Calculated properties

WC gives Br substituting for B in hexagonal hafnium diboride (1 in every 16 substituted) (remark: doubtful: the cell, or its vacuum, may be too small for this result) a density of electronic states g(E) within roughly 0.4 eV on either side of the Fermi level of 0.199 states/eV per atom.
r2SCAN gives a neutral vacant Mo site in hexagonal MoTa2N3 [P-6m2] (24-atom supercell) a density of electronic states g(E) within roughly 0.4 eV on either side of the Fermi level of 0.296 states/eV per atom.
OFR2 predicts that Se substituting for S (3-fold site) in rhombohedral Cr6LaS8 [R-3] (1 in every 16 substituted) has a density of electronic states g(E) within roughly 0.4 eV on either side of the Fermi level of 0.434 states/eV per atom.
r2SCAN gives orthorhombic Al3Co3CuTa2 [Amm2] a density of electronic states g(E) within roughly 0.4 eV on either side of the Fermi level of 0.561 states/eV per atom.
r2SCAN gives orthorhombic IrNb2HfO8 [Cmmm] a density of electronic states g(E) within roughly 0.4 eV on either side of the Fermi level of 0.135 states/eV per atom.
r2SCAN predicts that MnAl3 [Fmmm] has a density of electronic states g(E) within roughly 0.4 eV on either side of the Fermi level of 0.282 states/eV per atom, a spin polarization near the Fermi level of 32.82 %, a Hill shear modulus of 85.53 GPa, a Hill-averaged Young's modulus of 207.8 GPa, a largest local spin magnetic moment μ_spin of 2.263 μ_B and a Poisson's ratio ν_H in the Hill approximation of 0.215.
PBEsol gives tetragonal Ni3AuCa2Ge4 [P-4m2] a density of electronic states g(E) within roughly 0.4 eV on either side of the Fermi level of 0.516 states/eV per atom.
r2SCAN+D3(BJ)-ATM predicts that As substituting for Sb in hexagonal Sc2SbSe [P-6m2] (1 in every 12 substituted) has a density of electronic states g(E) within roughly 0.4 eV on either side of the Fermi level of 0.464 states/eV per atom.
r2SCAN+SOC predicts that a neutral vacant Hf site (next to 12 Al, 1 Hf and 3 Sc) in trigonal Al8Hf3Sc [P3m1] (36-atom supercell) has a density of electronic states g(E) within roughly 0.4 eV on either side of the Fermi level of 0.365 states/eV per atom.
r2SCAN+rVV10 gives B substituting for C in monoclinic GaCoFe2C [P2/m] (1 in every 6 substituted) a density of electronic states g(E) within roughly 0.4 eV on either side of the Fermi level of 0.587 states/eV per atom, a spin polarization near the Fermi level of -41.67 %, a net spin magnetic moment per cell of 31.76 μ_B and a largest local spin magnetic moment μ_spin of 2.179 μ_B.
HISS gives a neutral Ta vacancy (site 3 of 3) in Ta3TiC3Si [Cm] (24-atom cell) a density of electronic states g(E) within roughly 0.4 eV on either side of the Fermi level of 0.223 states/eV per atom.
HSE06 predicts that Hg substituting for Al (next to 9 Al and 3 Mo) in rhombohedral Al5Mo [R-3c] (1 in every 40 substituted) has a density of electronic states g(E) within roughly 0.4 eV on either side of the Fermi level of 0.181 states/eV per atom.
r2SCAN+D3(BJ)-ATM predicts that tetragonal AgY5Mg4 [P4/mmm] has a density of electronic states g(E) within roughly 0.4 eV on either side of the Fermi level of 0.922 states/eV per atom.
r2SCAN gives In substituting for Pd (site 1 of 5) in tetragonal AgPd14Cr [P4/mmm] (1 in every 28 substituted) a density of electronic states g(E) within roughly 0.4 eV on either side of the Fermi level of 1.137 states/eV per atom, a spin polarization near the Fermi level of 28.85 % and a largest local spin magnetic moment μ_spin of 3.466 μ_B.
HSE06 gives neutral Mg on the Sc site in cubic Sc3MgO [Pm-3m] (40-atom supercell) a density of electronic states g(E) within roughly 0.4 eV on either side of the Fermi level of 0.460 states/eV per atom.
HSE06 predicts that Ni substituting for Cu in Y2CuAl3 [P3m1] (1 in 4) has a density of electronic states g(E) within roughly 0.4 eV on either side of the Fermi level of 0.425 states/eV per atom.
r2SCAN predicts that cubic Ag4PdSr [F-43m] (remark: doubtful: the average over energy may be far from the value at the Fermi level itself, and can even change the other way) has a density of electronic states g(E) within roughly 0.4 eV on either side of the Fermi level of 0.280 states/eV per atom.
PBEsol gives tetragonal Ir6CrTi [P4/mmm] a density of electronic states g(E) within roughly 0.4 eV on either side of the Fermi level of 0.732 states/eV per atom, a spin polarization near the Fermi level of 21.45 % and a largest local spin magnetic moment μ_spin of 0.803 μ_B.
r2SCAN+SOC gives Pb substituting for Ni in tetragonal Ni2HfSi2 [I4/mmm] (Pb doping level: 10%) a density of electronic states g(E) within roughly 0.4 eV on either side of the Fermi level of 0.389 states/eV per atom.
r2SCAN predicts that As substituting for S (site 3 of 3) in monoclinic MoTa4S3Se7 [Cm] (1 in every 9 substituted) has a density of electronic states g(E) within roughly 0.4 eV on either side of the Fermi level of 0.522 states/eV per atom.
r2SCAN gives a neutral vacant Nb site in cubic SnNiNb [F-43m] (24-atom supercell) a density of electronic states g(E) within roughly 0.4 eV on either side of the Fermi level of 0.690 states/eV per atom.
vdW-DF-C09 gives Mo substituting for Fe in rhombohedral FeNb3Zr2 [R-3m] (1 in every 4 substituted) a density of electronic states g(E) within roughly 0.4 eV on either side of the Fermi level of 1.009 states/eV per atom.
PBEsol gives Zn substituting for Au (next to 6 Ag and 6 Au) in trigonal Ag2Au7 [P-31m] (1 in every 21 substituted) (remark: doubtful) a density of electronic states g(E) within roughly 0.4 eV on either side of the Fermi level of 0.292 states/eV per atom.
r2SCAN gives a neutral Ru vacancy in La2RuPd [Fm-3m] (32-atom cell) a density of electronic states g(E) within roughly 0.4 eV on either side of the Fermi level of 0.548 states/eV per atom.
r2SCAN gives a neutral vacant Zr site in orthorhombic NbZrSb [Pnma] (24-atom supercell) a density of electronic states g(E) within roughly 0.4 eV on either side of the Fermi level of 0.433 states/eV per atom.
HSE06 gives Zr substituting for Ti (site 2 of 3) in monoclinic ordered Hf0.25Ti0.75N [C2/m] (1 in every 18 substituted) a density of electronic states g(E) within roughly 0.4 eV on either side of the Fermi level of 0.327 states/eV per atom.
r2SCAN gives Cd substituting for Ca in orthorhombic Al4Ni2ScCa [Amm2] (1 in every 4 substituted) a density of electronic states g(E) within roughly 0.4 eV on either side of the Fermi level of 0.442 states/eV per atom.
r2SCAN predicts that neutral Ge on the Al site (next to 6 Al and 8 Co) in orthorhombic Al3Co4Ge [Pmmm] (32-atom supercell) has a density of electronic states g(E) within roughly 0.4 eV on either side of the Fermi level of 0.365 states/eV per atom, a spin polarization near the Fermi level of 41.72 %, a net spin magnetic moment per cell of 8.311 μ_B and a largest local spin magnetic moment μ_spin of 0.669 μ_B.
N12 gives monoclinic Au3BaSi [P2_1/m] a density of electronic states g(E) within roughly 0.4 eV on either side of the Fermi level of 0.372 states/eV per atom.
r2SCAN+SOC gives orthorhombic AlAu2Ba6 [Fmmm] a density of electronic states g(E) within roughly 0.4 eV on either side of the Fermi level of 0.853 states/eV per atom.
HSE06 gives tetragonal Pd9Ta2Te [P4/mmm] a density of electronic states g(E) within roughly 0.4 eV on either side of the Fermi level of 0.268 states/eV per atom.
SG4 predicts that Ca2Ru3CoGe4 [P-4m2] has a density of electronic states g(E) within roughly 0.4 eV on either side of the Fermi level of 0.582 states/eV per atom.